| Compound | Space group | Theory | Remark | ΔE relative to P2/m [meV/atom] |
|---|---|---|---|---|
| MnFe3 | P4/mmm | WC | doubtful: it includes the strain energy of another functional's geometry | -6.58 |
| CoAsO4 | C2/m | DFT (PBEsol) | doubtful: it includes the strain energy of another functional's geometry | -0.33 |
| SnSTe | R-3m | LAK | doubtful: it includes the strain energy of another functional's geometry | 68.30 |